- MoVB2 (Cc): PET-OMat-S (machine-learned potential) bulk modulus K 280 GPa
- TeSe (P1): DFT (r2SCAN) (remark: doubtful: it relaxed to a cell whose proportions differ from the given one's by over 8%) bulk modulus K 16 GPa
- NbHfSeTe3 (Pm): rVV10 bulk modulus K 33 GPa
- Fe2AlSi (P4/mmm): DFT (r2SCAN) bulk modulus K 233 GPa
- InZn2La (Pmma): PET-OMat-S (machine-learned potential) bulk modulus K 56 GPa
- Au5Mg5SrBa (Pmmm): PET-OMat-S (machine-learned potential) bulk modulus K 54 GPa
- Pb6Ir7Y4 (Im-3m), cell parameters taken from Y4Ir7Ge6: DFT (PBEsol) bulk modulus K 318 GPa
- AgCu (P4/mmm): EAM (force field) bulk modulus K 117 GPa